Simulation summary

Formula  Symmetry  Case  Method  Result
tetragonal ZnPb2F6  I4/mmm  on the lattice of Ba2ZnF6  HSE06  onset of strong absorption (10 per μm) 6.392 eV; reflectance at 589 nm 6.518 %; refractive index at 589 nm 1.686; extinction coefficient at 589 nm 0.000; refractive index at 193 nm 2.443; extinction coefficient at 193 nm 0.174
trigonal ordered In0.5Al0.5As  P3m1  -2% biaxial strain in the (11-20) plane  PBEsol  energy relative to the unstrained cell 7.754 meV/atom; mean in-plane stress, positive in tension -2.420 GPa
tetragonal Mo5Ta3  P4/mmm  -  LDA+SOC  volume 15.7 Å³ per atom
tetragonal ordered Ba0.25Sr0.5Ca0.25MgCoGe2  I4/mmm  -  r2SCAN  density of states within about 0.4 eV of the Fermi level 0.570 states/eV per atom